Task: estimate the BEEF-vdW result for antimony on the arsenic site (SbAs) in Ga3P2As (C2/m, no. 12) (1 in 6).
Answer: computed largest gap near EF 0.609 eV and computed energy of the lowest unoccupied state relative to the highest occupied state 0.609 eV